Relaxed structures from a DFT study of one impact of a neutral 25 eV Ar atom on initially bare Cu(111), after adding 9.1 Cl per nm²; incident along the normal, aimed at a point 0.1 Å from the highest Cu atom, on a line that passes 1.83 Å from Cl 1.6 Å above the top and 1.97 Å from Cl 1.6 Å above the top

They can include metastable forms, forms that only their symmetry keeps from distorting, and reference structures, such as a clean host or a free molecule. Many lattices were held, and may come from another functional. Learned potentials proposed many of the starting structures, and made any amorphous part.

A slab after an impact (18 Cl and 180 Cu atoms), relaxed in r2SCAN with the first 36 atoms held:
198
Lattice="13.0813 7.5525 0 -13.0813 7.5525 0 0 0 24.1" pbc="T T F"
Cu 0.727 1.259 2
Cu -1.453 2.518 2
Cu 2.907 2.518 2
Cu -3.634 3.776 2
Cu 0.727 3.776 2
Cu 5.087 3.776 2
Cu -5.814 5.035 2
Cu -1.453 5.035 2
Cu 2.907 5.035 2
Cu 7.267 5.035 2
Cu -7.994 6.294 2
Cu -3.634 6.294 2
Cu 0.727 6.294 2
Cu 5.087 6.294 2
Cu 9.448 6.294 2
Cu -10.174 7.553 2
Cu -5.814 7.553 2
Cu -1.453 7.553 2
Cu 2.907 7.553 2
Cu 7.267 7.553 2
Cu 11.628 7.553 2
Cu -7.994 8.811 2
Cu -3.634 8.811 2
Cu 0.727 8.811 2
Cu 5.087 8.811 2
Cu 9.448 8.811 2
Cu -5.814 10.07 2
Cu -1.453 10.07 2
Cu 2.907 10.07 2
Cu 7.267 10.07 2
Cu -3.634 11.329 2
Cu 0.727 11.329 2
Cu 5.087 11.329 2
Cu -1.453 12.588 2
Cu 2.907 12.588 2
Cu 0.727 13.846 2
Cu -0.725 1.261 4.048
Cu -2.909 2.513 4.043
Cu 1.453 2.521 4.047
Cu -5.094 3.779 4.048
Cu -0.73 3.779 4.045
Cu -7.268 5.033 4.049
Cu -2.911 5.034 4.032
Cu 5.804 5.031 4.042
Cu -9.446 6.298 4.041
Cu -5.088 6.293 4.045
Cu -0.717 6.294 4.036
Cu 3.634 6.296 4.039
Cu 7.993 6.287 4.037
Cu -11.638 7.557 4.041
Cu -7.269 7.551 4.047
Cu -2.906 7.557 4.035
Cu 5.816 7.556 4.037
Cu 10.178 7.552 4.038
Cu -9.451 8.809 4.042
Cu -5.094 8.814 4.046
Cu -0.729 8.804 4.05
Cu 3.633 8.814 4.038
Cu 7.993 8.813 4.035
Cu -7.272 10.07 4.045
Cu -2.908 10.072 4.05
Cu 1.447 10.069 4.043
Cu 5.811 10.077 4.047
Cu -5.097 11.327 4.039
Cu -0.733 11.328 4.046
Cu 3.634 11.334 4.041
Cu -2.905 12.586 4.049
Cu 1.448 12.586 4.039
Cu -0.725 13.848 4.045
Cu 3.63 3.772 4.053
Cu 1.454 5.032 4.051
Cu 1.457 7.554 4.051
Cu -2.181 6.295 6.042
Cu -0.012 0.009 6.075
Cu 2.171 1.259 6.072
Cu -0.003 2.532 6.075
Cu -2.2 3.779 6.063
Cu 2.181 3.776 6.103
Cu 6.532 3.775 6.069
Cu -8.727 5.043 6.074
Cu -4.37 5.035 6.072
Cu 0.002 5.029 6.078
Cu 4.349 5.033 6.073
Cu -6.538 6.292 6.077
Cu 2.186 6.293 6.079
Cu 6.535 6.292 6.051
Cu 0.004 7.535 6.07
Cu -8.717 7.555 6.081
Cu -4.358 7.565 6.066
Cu 4.358 7.557 6.064
Cu 8.719 7.55 6.057
Cu -6.553 8.82 6.082
Cu -2.184 8.817 6.078
Cu 2.187 8.813 6.074
Cu 6.538 8.819 6.063
Cu 10.896 8.803 6.074
Cu -8.732 10.056 6.079
Cu -4.371 10.078 6.077
Cu -0.014 10.063 6.073
Cu 4.353 10.084 6.073
Cu 8.713 10.064 6.068
Cu -2.185 11.331 6.098
Cu 2.172 11.321 6.067
Cu 6.532 11.33 6.086
Cu -4.359 12.581 6.067
Cu -0.003 12.586 6.071
Cu -2.173 13.846 6.078
Cu 2.172 13.848 6.055
Cu 0.695 1.286 8.127
Cu -1.478 2.523 8.095
Cu -3.675 3.778 8.126
Cu 5.07 3.755 8.103
Cu -1.471 5.037 8.098
Cu 7.277 5.041 8.1
Cu -7.972 6.302 8.14
Cu -3.639 6.305 8.1
Cu 0.737 6.254 8.137
Cu 5.078 6.283 8.107
Cu 9.457 6.299 8.108
Cu -10.173 7.547 8.102
Cu -1.453 7.545 8.099
Cu -5.817 7.569 8.105
Cu 7.25 7.564 8.099
Cu -3.626 8.84 8.134
Cu 0.728 8.792 8.094
Cu 5.071 8.826 8.105
Cu 9.436 8.804 8.136
Cu 7.267 10.081 8.14
Cu 0.706 11.305 8.125
Cu 2.884 12.575 8.103
Cu 0.711 13.864 8.102
Cu 2.885 2.481 8.16
Cu 0.756 3.776 8.191
Cu -5.842 5.013 8.164
Cu 2.895 5.05 8.171
Cu 2.91 7.547 8.151
Cu 11.615 7.544 8.175
Cu -8.003 8.814 8.19
Cu -5.825 10.088 8.154
Cu -1.477 10.095 8.182
Cu 2.913 10.069 8.159
Cu -3.646 11.316 8.161
Cu 5.055 11.367 8.156
Cu -1.429 12.588 8.157
Cu -2.945 2.526 10.135
Cu 3.639 3.738 10.097
Cu -0.771 3.802 10.089
Cu 5.809 5.042 10.09
Cu -2.916 5.063 10.133
Cu -9.469 6.306 10.086
Cu -5.067 6.298 10.082
Cu -0.765 6.291 10.138
Cu 7.979 6.289 10.111
Cu -11.652 7.544 10.08
Cu -2.896 7.544 10.138
Cu 1.454 7.521 10.141
Cu 5.825 7.551 10.111
Cu -5.081 8.831 10.141
Cu -0.734 8.779 10.09
Cu 1.424 10.036 10.149
Cu 5.762 10.071 10.086
Cu -2.89 12.626 10.092
Cu 1.455 12.595 10.089
Cu -0.755 1.31 10.164
Cu 3.634 6.243 10.247
Cu -7.234 7.536 10.211
Cu 10.125 7.577 10.242
Cu 3.636 8.774 10.241
Cu 7.948 8.844 10.195
Cu -7.245 10.093 10.241
Cu -5.044 11.359 10.239
Cu 1.441 2.505 10.335
Cu -5.124 3.777 10.344
Cu -7.304 5.026 10.347
Cu -9.43 8.792 10.26
Cu -0.713 11.337 10.324
Cu 3.584 11.305 10.261
Cu -0.749 13.89 10.267
Cu 1.437 5.013 10.428
Cu -2.889 10.096 10.427
Cl -3.307 3.819 12.011
Cl 6.604 4.219 12.016
Cl -9.138 5.296 12.037
Cl 0.498 6.649 12.029
Cl 4.679 7.307 12.025
Cl 8.257 7.465 12.013
Cl -10.997 8.394 12.028
Cl -3.825 8.498 12.024
Cl 2.64 9.855 12.045
Cl 0.368 12.793 12.03
Cl 0.01 3.347 12.09
Cl 3.111 4.423 12.11
Cl -5.958 5.986 12.067
Cl 11.519 7.901 12.053
Cl -7.767 8.771 12.06
Cl -0.738 9.724 12.079
Cl 6.554 10.319 12.104
Cl -3.208 11.877 12.122

A slab after an impact (18 Cl and 180 Cu atoms), relaxed in r2SCAN with the first 36 atoms held:
198
Lattice="13.0813 7.5525 0 -13.0813 7.5525 0 0 0 24.1" pbc="T T F"
Cu 0.727 1.259 2
Cu -1.453 2.518 2
Cu 2.907 2.518 2
Cu -3.634 3.776 2
Cu 0.727 3.776 2
Cu 5.087 3.776 2
Cu -5.814 5.035 2
Cu -1.453 5.035 2
Cu 2.907 5.035 2
Cu 7.267 5.035 2
Cu -7.994 6.294 2
Cu -3.634 6.294 2
Cu 0.727 6.294 2
Cu 5.087 6.294 2
Cu 9.448 6.294 2
Cu -10.174 7.553 2
Cu -5.814 7.553 2
Cu -1.453 7.553 2
Cu 2.907 7.553 2
Cu 7.267 7.553 2
Cu 11.628 7.553 2
Cu -7.994 8.811 2
Cu -3.634 8.811 2
Cu 0.727 8.811 2
Cu 5.087 8.811 2
Cu 9.448 8.811 2
Cu -5.814 10.07 2
Cu -1.453 10.07 2
Cu 2.907 10.07 2
Cu 7.267 10.07 2
Cu -3.634 11.329 2
Cu 0.727 11.329 2
Cu 5.087 11.329 2
Cu -1.453 12.588 2
Cu 2.907 12.588 2
Cu 0.727 13.846 2
Cu -2.905 2.518 4.035
Cu 1.451 2.517 4.044
Cu -5.095 3.777 4.033
Cu -0.721 3.773 4.042
Cu 3.637 3.78 4.047
Cu -7.273 5.031 4.046
Cu -2.907 5.036 4.032
Cu 1.451 5.038 4.04
Cu -9.45 6.289 4.028
Cu -5.09 6.291 4.028
Cu -0.722 6.293 4.047
Cu 3.636 6.287 4.037
Cu 1.448 7.546 4.042
Cu 5.823 7.549 4.038
Cu -11.631 7.551 4.043
Cu -7.262 7.556 4.028
Cu -2.899 7.553 4.036
Cu 10.184 7.55 4.044
Cu -9.45 8.819 4.032
Cu -5.087 8.824 4.04
Cu 3.633 8.81 4.027
Cu 8 8.808 4.038
Cu 1.446 10.064 4.034
Cu 5.819 10.069 4.039
Cu 3.635 11.326 4.033
Cu 1.441 12.587 4.037
Cu -0.722 1.259 4.05
Cu 5.816 5.035 4.058
Cu 7.999 6.283 4.054
Cu -0.729 8.811 4.055
Cu -7.267 10.08 4.054
Cu -2.905 10.072 4.058
Cu -5.09 11.335 4.065
Cu -0.736 11.325 4.055
Cu -2.908 12.588 4.078
Cu -0.731 13.848 4.057
Cu -4.359 5.035 6.046
Cu 4.369 7.544 6.047
Cu -8.72 7.556 6.028
Cu -4.353 7.559 6.044
Cu 4.362 10.059 6.048
Cu 8.717 10.069 6.049
Cu 2.168 11.322 6.05
Cu 0.007 0.006 6.081
Cu -2.171 1.265 6.066
Cu 2.179 1.265 6.069
Cu 0.009 2.524 6.088
Cu 4.353 2.528 6.08
Cu -2.172 3.777 6.059
Cu 2.176 3.778 6.076
Cu 6.532 3.789 6.111
Cu 0.007 5.025 6.08
Cu 4.356 5.03 6.089
Cu -6.536 6.294 6.053
Cu -2.171 6.293 6.065
Cu 2.19 6.284 6.068
Cu 6.554 6.288 6.09
Cu 10.902 6.299 6.11
Cu 0.009 7.537 6.076
Cu 8.737 7.537 6.074
Cu -6.531 8.818 6.062
Cu -2.175 8.812 6.09
Cu 2.176 8.802 6.052
Cu 6.562 8.807 6.061
Cu -4.362 10.082 6.098
Cu -0.007 10.065 6.088
Cu -2.186 11.322 6.12
Cu 6.538 11.327 6.071
Cu -4.365 12.579 6.129
Cu -0.016 12.585 6.081
Cu 4.346 12.578 6.066
Cu 2.175 13.833 6.056
Cu -1.428 2.523 8.134
Cu 2.897 2.528 8.142
Cu -3.639 3.773 8.084
Cu -5.785 5.033 8.114
Cu -1.439 5.034 8.135
Cu -8.003 6.294 8.066
Cu -3.633 6.308 8.087
Cu 0.762 6.263 8.128
Cu 5.098 6.277 8.116
Cu -10.181 7.536 8.069
Cu -5.792 7.542 8.1
Cu 7.303 7.547 8.121
Cu -1.419 7.553 8.133
Cu 2.921 7.553 8.094
Cu -7.975 8.815 8.084
Cu -3.633 8.825 8.12
Cu 0.715 8.792 8.124
Cu 5.117 8.81 8.082
Cu 9.447 8.812 8.087
Cu 2.895 10.076 8.088
Cu 7.261 10.092 8.142
Cu 0.708 11.341 8.135
Cu 5.06 11.295 8.121
Cu 2.88 12.553 8.139
Cu 0.722 13.828 8.107
Cu 0.718 1.277 8.156
Cu 0.747 3.777 8.197
Cu 5.074 3.787 8.194
Cu 2.901 5.009 8.159
Cu 7.257 5.037 8.235
Cu 9.445 6.278 8.202
Cu 11.641 7.58 8.151
Cu -5.816 10.085 8.151
Cu -1.44 10.054 8.213
Cu -3.642 11.33 8.224
Cu -1.478 12.578 8.172
Cu -7.276 5.029 10.041
Cu -2.916 2.55 10.069
Cu -2.868 5.038 10.089
Cu -9.428 6.291 10.087
Cu 3.647 6.317 10.106
Cu -11.605 7.529 10.08
Cu -7.292 7.506 10.096
Cu -2.909 7.521 10.076
Cu 1.496 7.57 10.125
Cu 5.805 7.583 10.071
Cu 10.176 7.603 10.143
Cu -9.435 8.76 10.052
Cu 3.637 8.793 10.07
Cu 7.999 8.839 10.146
Cu 1.486 10.073 10.082
Cu -0.74 13.876 10.134
Cu -5.089 3.817 10.242
Cu -0.741 3.778 10.214
Cu -5.098 6.282 10.231
Cu -0.707 6.288 10.155
Cu -5.099 8.777 10.162
Cu -7.286 10.016 10.182
Cu -2.903 10.01 10.225
Cu 5.801 10.097 10.237
Cu -0.723 11.319 10.247
Cu 1.474 2.474 10.275
Cu 3.637 3.726 10.303
Cu 1.489 5.044 10.338
Cu 5.801 5.073 10.345
Cu 7.983 6.337 10.315
Cu -5.07 11.299 10.291
Cu 3.641 11.334 10.261
Cu -2.912 12.604 10.342
Cu 1.451 12.596 10.313
Cu -0.739 1.26 10.355
Cu -0.707 8.796 10.383
Cl -3.965 5.174 12.021
Cl 0.563 6.755 12.008
Cl -6.112 7.709 12.006
Cl 4.067 9.738 12.03
Cl 7.357 9.989 12.023
Cl -6.629 11.129 12.046
Cl -0.561 12.755 12.049
Cl 0.695 0.492 12.066
Cl -2.222 2.124 12.091
Cl 0.592 3.658 12.06
Cl 3.462 5.263 12.059
Cl 9.48 6.742 12.077
Cl 6.275 6.828 12.075
Cl -2.341 8.144 12.092
Cl -9.411 9.448 12.104
Cl 0.597 9.91 12.082
Cl -3.461 11.096 12.106
Cl 3.094 12.928 12.053
